Simulation summary

PBE+D3 gives a (100) slab of Al2GaP3 [I-4m2] (film thickness 5.8 Å) an electron affinity χ of 4.9 eV.
r²SCAN gives a 2D sheet of GaS an electron affinity χ of 3.8 eV.
In experiments on KCl (Fm-3m), the electron affinity is 0.38 eV (single crystal, additively coloured crystal with K colloids, 300-450 C, assuming metal work function 2.2 eV, electronic conductivity temperature dependence). r²SCAN predicts that a (001) slab of KCl (film thickness 12.5 Å) has an electron affinity χ of 0.7 eV.
LDA gives a (11-20) slab of AlGaPAs [P3m1] (film thickness 7.9 Å) an electron affinity χ of 3.9 eV.
Experimentally, TiO2 (rutile, P42/mnm) has an electron affinity of 4 eV. GGA-PBE predicts that a (110) slab of rutile TiO2 (film thickness 12.9 Å) has an electron affinity χ of 5.2 eV.
When the (110) surface of GaSb (F-43m) is measured, the electron affinity is 4.06 eV (single crystal, (110) face, photoelectric threshold minus gap). LAK predicts that the (110) surface of zinc-blende GaSb [F-43m] (10.8 Å film) has an electron affinity χ of 3.8 eV.
HSE06@PBE gives a (110)-cut slab of Si2N2O (approximately 9 Å thick, with P on the outermost N sites) an electron affinity χ of 3.5 eV.
B3LYP predicts that a (11-20) slab of CuLiS [P63/mmc] (film thickness 9.7 Å) has an electron affinity χ of 2.7 eV.
GGA-PBE predicts that a sheet of AlP has an electron affinity χ of 3.0 eV.
SCAN gives a 2D sheet of MoSSe [P3m1] (2-layer-thick film) an electron affinity χ of 4.7 eV.
GGA-PBE gives a (010) slab of Ga3P2Sb [Imm2] (film thickness 12.2 Å) an electron affinity χ of 4.0 eV.
GGA-PBEsol gives a (11-20) slab of MgSiN2 [R-3m] (film thickness 8.5 Å) an electron affinity χ of 2.3 eV.